First-principles data

compound	symmetry	functional	plasma frequency ω<sub>p</sub> [eV]	rms band velocity at the Fermi level [×10⁵ m/s]	figure of merit ρ<sub>0λ</sub> [×10⁻¹⁶ Ω m²]	lowest plasma frequency ω<sub>p</sub> [eV]	largest principal plasma frequency [eV]	resistivity × MFP along the best axis [×10⁻¹⁶ Ω m²]
Ir<sub>2</sub>ZnAl<sub>8</sub>	C2/m	r2SCAN meta-GGA	4.09	6.67	21.6	3.61	4.76	16.1
Nb<sub>2</sub>MnRu	P4/mmm	r2SCAN meta-GGA	4.41	4.47	12.5	3.59	4.77	10.9
RbAm(NH2)3	C2/c	r2SCAN meta-GGA	0.94	2.16	135	0.74	1.15	79.1
BaPd<sub>6</sub>Al<sub>12</sub>	R-3m	r2SCAN meta-GGA	2.30	3.97	40.7	1.97	2.85	28.2